DFT results

crystal  space group  functional  formation energy [eV per atom]
Ce5C6Br3  C2/m  r2SCAN meta-GGA  -0.98